Within GGA-PBEsol, AlGa2NAs2 (space group Imm2) is found to have a lowest Γ-point phonon frequency excluding acoustic modes (imaginary reported as negative) of 63.69 cm^-1.